Relaxed structures from a DFT study of N2H4 adsorbed on Mo(110) precovered with 1.7 C6H6 per nm²

They can include metastable forms and reference structures, such as a clean host or a free molecule. Learned potentials proposed many of the starting structures, and made any amorphous part.

A slab (C18H22Mo100N2), relaxed in rev-vdW-DF2 with the first 50 atoms held:
142
Lattice="13.6343 0 0 -4.5448 12.8545 0 0 0 22.5" pbc="T T F"
Mo 0 0 6
Mo 2.727 0 6
Mo 5.454 0 6
Mo 8.181 0 6
Mo 10.907 0 6
Mo -0.909 2.571 6
Mo 1.818 2.571 6
Mo 4.545 2.571 6
Mo 7.272 2.571 6
Mo 9.998 2.571 6
Mo -1.818 5.142 6
Mo 0.909 5.142 6
Mo 3.636 5.142 6
Mo 6.363 5.142 6
Mo 9.089 5.142 6
Mo -2.727 7.713 6
Mo 0 7.713 6
Mo 2.727 7.713 6
Mo 5.454 7.713 6
Mo 8.181 7.713 6
Mo -3.636 10.284 6
Mo -0.909 10.284 6
Mo 1.818 10.284 6
Mo 4.545 10.284 6
Mo 7.272 10.284 6
Mo 0.909 1.286 8.226
Mo 3.636 1.286 8.226
Mo 6.363 1.286 8.226
Mo 9.089 1.286 8.226
Mo 11.816 1.286 8.226
Mo 0 3.856 8.226
Mo 2.727 3.856 8.226
Mo 5.454 3.856 8.226
Mo 8.181 3.856 8.226
Mo 10.907 3.856 8.226
Mo -0.909 6.427 8.226
Mo 1.818 6.427 8.226
Mo 4.545 6.427 8.226
Mo 7.272 6.427 8.226
Mo 9.999 6.427 8.226
Mo -1.818 8.998 8.226
Mo 0.909 8.998 8.226
Mo 3.636 8.998 8.226
Mo 6.363 8.998 8.226
Mo 9.089 8.998 8.226
Mo -2.727 11.569 8.226
Mo 0 11.569 8.226
Mo 2.727 11.569 8.226
Mo 5.454 11.569 8.226
Mo 8.181 11.569 8.226
Mo 4.539 2.585 10.449
Mo 10.001 2.574 10.446
Mo 12.713 2.583 10.448
Mo -1.814 5.138 10.429
Mo 6.354 5.137 10.434
Mo 0.018 7.699 10.449
Mo 2.728 7.729 10.438
Mo 8.179 7.706 10.442
Mo -3.631 10.285 10.427
Mo 3.635 12.842 10.432
Mo -1.81 12.851 10.438
Mo 5.445 0.02 10.457
Mo 10.889 0.006 10.456
Mo 13.624 -0.001 10.482
Mo 1.827 2.554 10.457
Mo 7.279 2.558 10.471
Mo 0.92 5.125 10.472
Mo 9.09 5.14 10.481
Mo 3.62 5.157 10.48
Mo -2.726 7.721 10.471
Mo 5.466 7.701 10.456
Mo -0.926 10.28 10.462
Mo 1.805 10.302 10.46
Mo 4.572 10.272 10.466
Mo 7.297 10.281 10.459
Mo 0.881 1.294 12.582
Mo 6.36 1.259 12.58
Mo -0.01 3.838 12.562
Mo 5.466 3.866 12.565
Mo 8.117 3.866 12.593
Mo -0.916 6.414 12.579
Mo 10.063 6.414 12.593
Mo 4.558 6.468 12.56
Mo -1.765 8.977 12.582
Mo 0.948 8.953 12.598
Mo 3.621 9.009 12.588
Mo 2.736 11.558 12.564
Mo 5.446 11.579 12.586
Mo 8.163 11.555 12.572
Mo 3.631 1.278 12.702
Mo 9.082 1.284 12.684
Mo 10.903 3.828 12.701
Mo 2.744 3.859 12.656
Mo 7.28 6.441 12.701
Mo 1.792 6.455 12.687
Mo 6.339 9.018 12.745
Mo 9.089 8.998 12.665
Mo 0.036 11.546 12.737
Mo -2.695 11.556 12.668
Mo 11.844 1.262 12.75
C 2.043 0.445 14.608
C 9.225 2.954 14.621
C 8.929 7.308 14.614
C 4.504 0.231 14.843
C 10.254 0.712 14.827
C 7.888 9.545 14.815
C -1.483 11.052 14.844
H 1.157 1.07 14.866
C 3.338 1.077 14.873
C 11.584 1.31 14.934
C 9.072 1.525 14.876
C 11.677 2.759 14.91
H 8.326 3.562 14.87
C 10.515 3.595 14.885
N 2.621 4.511 14.881
N 1.94 5.802 14.88
C 7.642 6.665 14.885
H 9.829 6.706 14.871
C 6.475 7.493 14.897
C 9.08 8.742 14.854
C 6.564 8.942 14.929
C -0.156 11.638 14.923
C -2.667 11.865 14.855
H 3.63 4.7 15.002
H 0.937 5.628 15.045
H 7.966 10.594 15.134
H 5.615 12.518 15.146
H 5.451 0.666 15.187
H 5.533 7.051 15.242
H -1.567 10.007 15.172
H 8.158 1.135 15.328
H -1.017 3.199 15.26
H 9.982 9.123 15.335
H -3.574 11.497 15.341
H 12.367 0.747 15.449
H 3.394 2.019 15.419
H 10.55 4.568 15.378
H 7.611 5.69 15.376
H 5.767 9.505 15.42
H 0.645 11.067 15.397
H 2.279 3.913 15.648
H 2.309 6.432 15.608

A slab (C18H22Mo100N2), relaxed in rev-vdW-DF2 with the first 50 atoms held:
142
Lattice="13.6343 0 0 -4.5448 12.8545 0 0 0 22.5" pbc="T T F"
Mo 0 0 6
Mo 2.727 0 6
Mo 5.454 0 6
Mo 8.181 0 6
Mo 10.907 0 6
Mo -0.909 2.571 6
Mo 1.818 2.571 6
Mo 4.545 2.571 6
Mo 7.272 2.571 6
Mo 9.998 2.571 6
Mo -1.818 5.142 6
Mo 0.909 5.142 6
Mo 3.636 5.142 6
Mo 6.363 5.142 6
Mo 9.089 5.142 6
Mo -2.727 7.713 6
Mo 0 7.713 6
Mo 2.727 7.713 6
Mo 5.454 7.713 6
Mo 8.181 7.713 6
Mo -3.636 10.284 6
Mo -0.909 10.284 6
Mo 1.818 10.284 6
Mo 4.545 10.284 6
Mo 7.272 10.284 6
Mo 0.909 1.286 8.226
Mo 3.636 1.286 8.226
Mo 6.363 1.286 8.226
Mo 9.089 1.286 8.226
Mo 11.816 1.286 8.226
Mo 0 3.856 8.226
Mo 2.727 3.856 8.226
Mo 5.454 3.856 8.226
Mo 8.181 3.856 8.226
Mo 10.907 3.856 8.226
Mo -0.909 6.427 8.226
Mo 1.818 6.427 8.226
Mo 4.545 6.427 8.226
Mo 7.272 6.427 8.226
Mo 9.999 6.427 8.226
Mo -1.818 8.998 8.226
Mo 0.909 8.998 8.226
Mo 3.636 8.998 8.226
Mo 6.363 8.998 8.226
Mo 9.089 8.998 8.226
Mo -2.727 11.569 8.226
Mo 0 11.569 8.226
Mo 2.727 11.569 8.226
Mo 5.454 11.569 8.226
Mo 8.181 11.569 8.226
Mo 10.915 0.007 10.431
Mo 7.273 2.551 10.443
Mo 9.1 5.139 10.434
Mo 11.81 5.147 10.448
Mo -2.711 7.711 10.441
Mo 2.727 7.72 10.434
Mo 5.436 7.723 10.441
Mo 4.549 10.283 10.445
Mo -1.818 12.849 10.448
Mo 5.44 0.016 10.459
Mo 1.826 2.552 10.454
Mo 4.53 2.579 10.46
Mo 9.985 2.573 10.461
Mo 12.719 2.571 10.458
Mo 0.922 5.131 10.451
Mo 6.375 5.13 10.451
Mo 3.629 5.155 10.47
Mo 0.024 7.697 10.459
Mo 8.182 7.722 10.476
Mo -3.632 10.274 10.452
Mo -0.914 10.284 10.46
Mo 1.823 10.287 10.463
Mo 7.263 10.3 10.465
Mo -4.533 12.832 10.465
Mo 3.654 12.845 10.465
Mo 6.399 1.303 12.557
Mo 9.12 1.286 12.591
Mo 11.824 1.271 12.556
Mo 0.001 3.839 12.555
Mo 2.73 3.891 12.626
Mo 5.475 3.861 12.568
Mo -0.891 6.392 12.58
Mo 4.591 6.434 12.552
Mo 7.234 6.429 12.586
Mo -1.802 8.941 12.56
Mo 0.91 8.974 12.578
Mo 9.119 8.981 12.565
Mo 8.161 11.545 12.567
Mo 2.689 11.607 12.595
Mo 0.891 1.271 12.654
Mo 3.626 1.3 12.73
Mo 8.194 3.862 12.678
Mo 10.018 6.395 12.682
Mo 1.809 6.459 12.67
Mo 3.674 9.011 12.686
Mo 6.4 8.973 12.746
Mo -2.728 11.528 12.719
Mo 0.019 11.547 12.655
Mo 5.45 11.572 12.687
Mo 10.934 3.842 12.762
C 8.32 5.572 14.607
C 3.897 10.823 14.615
C 1.257 0.019 14.801
C 2.057 1.234 14.79
H 7.42 6.186 14.844
C 6.353 10.62 14.841
C -1.216 11.514 14.783
C -0.414 12.73 14.789
C 3.496 1.164 14.937
C 9.348 3.335 14.852
C 8.165 4.146 14.871
N 2.725 4.546 14.864
H 3.735 4.782 14.886
C 10.772 5.385 14.909
N 1.997 5.806 14.874
C 9.608 6.218 14.866
C 4.914 8.584 14.894
C 6.243 9.168 14.935
C 3.734 9.393 14.874
H 3.009 11.451 14.861
C 5.186 11.455 14.876
C -2.65 11.589 14.935
C 10.67 3.939 14.951
H 0.995 5.576 14.988
H 0.222 0.1 15.144
H 1.558 2.145 15.135
H -0.741 10.589 15.122
H 0.619 12.655 15.14
H 9.257 2.29 15.177
H 4.829 7.543 15.229
H 7.305 11.058 15.169
H 7.24 3.761 15.306
H -1.922 5.83 15.251
H 9.639 7.208 15.328
H 2.808 9.031 15.328
H 5.235 12.444 15.335
H 11.473 3.369 15.422
H 7.042 8.617 15.438
H -3.183 10.77 15.418
H 4.032 1.954 15.464
H 2.307 6.424 15.639
H 2.479 3.962 15.678

A slab (C18H22Mo100N2), relaxed in rev-vdW-DF2 with the first 50 atoms held:
142
Lattice="13.6343 0 0 -4.5448 12.8545 0 0 0 22.5" pbc="T T F"
Mo 0 0 6
Mo 2.727 0 6
Mo 5.454 0 6
Mo 8.181 0 6
Mo 10.907 0 6
Mo -0.909 2.571 6
Mo 1.818 2.571 6
Mo 4.545 2.571 6
Mo 7.272 2.571 6
Mo 9.998 2.571 6
Mo -1.818 5.142 6
Mo 0.909 5.142 6
Mo 3.636 5.142 6
Mo 6.363 5.142 6
Mo 9.089 5.142 6
Mo -2.727 7.713 6
Mo 0 7.713 6
Mo 2.727 7.713 6
Mo 5.454 7.713 6
Mo 8.181 7.713 6
Mo -3.636 10.284 6
Mo -0.909 10.284 6
Mo 1.818 10.284 6
Mo 4.545 10.284 6
Mo 7.272 10.284 6
Mo 0.909 1.286 8.226
Mo 3.636 1.286 8.226
Mo 6.363 1.286 8.226
Mo 9.089 1.286 8.226
Mo 11.816 1.286 8.226
Mo 0 3.856 8.226
Mo 2.727 3.856 8.226
Mo 5.454 3.856 8.226
Mo 8.181 3.856 8.226
Mo 10.907 3.856 8.226
Mo -0.909 6.427 8.226
Mo 1.818 6.427 8.226
Mo 4.545 6.427 8.226
Mo 7.272 6.427 8.226
Mo 9.999 6.427 8.226
Mo -1.818 8.998 8.226
Mo 0.909 8.998 8.226
Mo 3.636 8.998 8.226
Mo 6.363 8.998 8.226
Mo 9.089 8.998 8.226
Mo -2.727 11.569 8.226
Mo 0 11.569 8.226
Mo 2.727 11.569 8.226
Mo 5.454 11.569 8.226
Mo 8.181 11.569 8.226
Mo 5.452 0.013 10.438
Mo 10.919 0.005 10.432
Mo 1.812 2.557 10.437
Mo 7.267 2.558 10.439
Mo 9.095 5.141 10.434
Mo -2.727 7.712 10.424
Mo 2.731 7.716 10.43
Mo 5.436 7.724 10.444
Mo -0.905 10.287 10.44
Mo 4.546 10.281 10.445
Mo 4.527 2.579 10.47
Mo 9.978 2.573 10.463
Mo 12.706 2.577 10.456
Mo 0.931 5.13 10.458
Mo 6.375 5.136 10.452
Mo -1.823 5.159 10.457
Mo 3.634 5.153 10.472
Mo 0.006 7.705 10.476
Mo 8.179 7.726 10.48
Mo -3.625 10.261 10.459
Mo 1.821 10.286 10.482
Mo 7.262 10.301 10.453
Mo -4.523 12.833 10.467
Mo -1.801 12.847 10.457
Mo 3.648 12.85 10.474
Mo 0.892 1.298 12.586
Mo 3.608 1.305 12.588
Mo 6.362 1.295 12.576
Mo 9.116 1.293 12.584
Mo 11.824 1.277 12.568
Mo 0.003 3.819 12.562
Mo 5.455 3.856 12.581
Mo -0.891 6.375 12.573
Mo 4.584 6.424 12.563
Mo 7.239 6.435 12.579
Mo 0.942 8.945 12.591
Mo 9.096 9.017 12.571
Mo 2.692 11.623 12.588
Mo 8.173 11.576 12.582
Mo 2.749 3.84 12.684
Mo 8.188 3.861 12.687
Mo 1.812 6.439 12.668
Mo 10.019 6.401 12.662
Mo -1.815 9.006 12.666
Mo 3.667 9.015 12.69
Mo 6.398 8.985 12.749
Mo -2.749 11.585 12.745
Mo -0.011 11.565 12.698
Mo 5.454 11.571 12.688
Mo 10.934 3.838 12.751
C 8.359 5.609 14.603
C -0.258 9.753 14.619
C 3.908 10.843 14.616
H 7.465 6.229 14.844
C 9.653 6.254 14.847
C -2.714 9.976 14.825
C 6.364 10.631 14.843
C 9.375 3.371 14.878
C 10.701 3.964 14.943
C 8.199 4.186 14.883
N 2.639 4.491 14.877
C 10.813 5.41 14.869
N 1.954 5.783 14.885
C 4.918 8.598 14.892
C -1.557 9.124 14.855
H 0.615 9.114 14.874
C 6.251 9.178 14.932
C 3.739 9.411 14.878
C -0.089 11.18 14.886
C -2.595 11.425 14.928
H 3.032 11.481 14.867
C 5.201 11.469 14.879
C -1.261 12.003 14.886
H 3.644 4.667 15.036
H 0.944 5.582 14.98
H 9.96 9.548 15.147
H 3.383 0.185 15.226
H 9.282 2.33 15.211
H -1.871 5.843 15.205
H 4.83 7.56 15.234
H 7.317 11.071 15.167
H 7.271 3.809 15.316
H 9.686 7.23 15.337
H -1.612 8.145 15.336
H 5.254 12.459 15.334
H 11.508 3.397 15.409
H 7.044 8.624 15.441
H 2.834 9.058 15.377
H 0.818 11.545 15.371
H -3.393 11.987 15.417
H 2.268 3.858 15.601
H 2.272 6.374 15.667
